Computed values

crystal & symmetry & case & theory & remark & result \\
\hline
W2TiSiC4 & P3m1 & biaxially strained by +2% in the (0001) plane & DFT-PBEsol & - & softest optical mode frequency at q = 0 (negative if unstable) 64.89 cm⁻¹ \\
CaLa2Zn3 & P4/mmm & - & DFT-PBEsol & - & softest optical mode frequency at q = 0 (negative if unstable) 65.98 cm⁻¹ \\
SrMg2H6 & P4/mmm & pressurized to 4 GPa & optB86b-vdW & - & softest optical mode frequency at q = 0 (negative if unstable) 170.7 cm⁻¹ \\
beta1-Ni3Si & - & [110]–[001] shear strain: +2.25% & DFT-HSE06 & - & softest optical mode frequency at q = 0 (negative if unstable) 197.1 cm⁻¹ \\
Ge4SnS3Se2 & Imm2 & - & DFT-r2SCAN & doubtful: it relaxed to a cell whose proportions differ from the given one's by over 8% & softest optical mode frequency at q = 0 (negative if unstable) -103.4 cm⁻¹ \\
ZrMo5 & P4/mmm & - & DFT-r2SCAN & - & softest optical mode frequency at q = 0 (negative if unstable) 90.63 cm⁻¹ \\
Ta3Cr5 & P4/mmm & - & DFT-r2SCAN & - & softest optical mode frequency at q = 0 (negative if unstable) 58.90 cm⁻¹ \\
AlPbTe3 & P-31m & - & rev-vdW-DF2 & - & softest optical mode frequency at q = 0 (negative if unstable) -33.83 cm⁻¹ \\
SrTiSb & I4/mmm & +1% biaxial strain in (110), no Poisson relaxation & MACE-MPA-0 (machine-learned potential) & - & softest optical mode frequency at q = 0 (negative if unstable) 71.66 cm⁻¹ \\
Ba4SbBiO & I4mm & - & SevenNet-0 (machine-learned potential) & - & softest optical mode frequency at q = 0 (negative if unstable) 35.46 cm⁻¹ \\
MgInZr8Ag2 & I4/mmm & - & MACE-MPA-0 (machine-learned potential) & - & softest optical mode frequency at q = 0 (negative if unstable) 63.45 cm⁻¹ \\
NaLiSe & P4/nmm & - & DFT (LDA) & - & softest optical mode frequency at q = 0 (negative if unstable) 102.0 cm⁻¹ \\
Na2LiAg3C6 & R32 & +1.5% [11-20] uniaxial strain & DFT-r2SCAN & - & softest optical mode frequency at q = 0 (negative if unstable) 36.33 cm⁻¹; one-third of the trace of the high-frequency dielectric tensor 3.565; long-wavelength refractive index n∞ averaged over polarisation directions 1.888 \\
PbLaAgSeTe2 & Cmcm & - & DFT-HSE06 & - & softest optical mode frequency at q = 0 (negative if unstable) -30.16 cm⁻¹ \\
LaPtAs & I41md & +3% biaxial strain in the (110) plane, other dimensions held & SevenNet-0 (machine-learned potential) & - & softest optical mode frequency at q = 0 (negative if unstable) 36.21 cm⁻¹ \\
CsRb2YI6 & R3 & - & DFT-PBEsol & - & softest optical mode frequency at q = 0 (negative if unstable) 23.49 cm⁻¹; one-third of the trace of the high-frequency dielectric tensor 3.102; long-wavelength refractive index n∞ averaged over polarisation directions 1.761; signed birefringence (nε − nω) -0.001 \\
CuBC4N4 & P-43m & -1.5% uniaxial strain along [001] & MACE-MPA-0 (machine-learned potential) & - & softest optical mode frequency at q = 0 (negative if unstable) 104.0 cm⁻¹ \\
NbMnPt2 & I4/mmm & - & DFT-r2SCAN & not the ground state & softest optical mode frequency at q = 0 (negative if unstable) 115.3 cm⁻¹ \\
Si3C & C2/m & +1.5% biaxial strain in (001), no Poisson relaxation & Tersoff (force field) & - & softest optical mode frequency at q = 0 (negative if unstable) 153.4 cm⁻¹ \\
RuO4 & I-42m & pressurized to 6 GPa & vdW-DF-C09 & - & softest optical mode frequency at q = 0 (negative if unstable) 170.6 cm⁻¹ \\
CaLaAuCu & F-43m & - & DFT (LDA) & - & softest optical mode frequency at q = 0 (negative if unstable) 58.39 cm⁻¹ \\
CdZn3Se3Te & Pmm2 & ε = +2.4% along [010], all other strain components zero & DFT-HSE06 & - & softest optical mode frequency at q = 0 (negative if unstable) 48.47 cm⁻¹ \\
L12 MnNi3 & Pm-3m & +2% uniaxial strain along [110], other dimensions held & PET-OMat-S (machine-learned potential) & - & softest optical mode frequency at q = 0 (negative if unstable) 198.5 cm⁻¹ \\
MnGa2S4 & I-4 & biaxially strained by -1.5% in the (001) plane & SevenNet-0 (machine-learned potential) & - & softest optical mode frequency at q = 0 (negative if unstable) 90.87 cm⁻¹ \\